Task: estimate the r2SCAN+rVV10 result for the etch step *ZnF2 + HF(g) → *ZnF2-F + H (on 1 O), where F is shared with Zn and Zn (HF splitting its H-F bond) on fluorinated wurtzite ZnO(0001) at a bridging F density of 5.6 per square nanometre (A_cell = 1.08 nm²) (remark: the polar slab has an unscreened field).
Answer: length of the new Zn-F bond in the product 2.03 Å